At the ωB97M-V//ωB97X-D3(BJ) level, gaseous Ga(SiMe3)Cl2 (name: dichloro(trimethylsilyl)gallium) shows a weight of the vertical-ionisation hole orbital outside the span of the occupied free-atom shells of 5 % and an rms radius of the hole orbital for vertical ionization of 2.4 Å. At the ωB97M-V//ωB97X-D3(BJ) level, gaseous ZnMe(SiMe3) (name: methyl(trimethylsilyl)zinc) shows a weight of the vertical-ionisation hole orbital outside the span of the occupied free-atom shells of 7 % and an rms radius of the hole orbital for vertical ionization of 2.3 Å.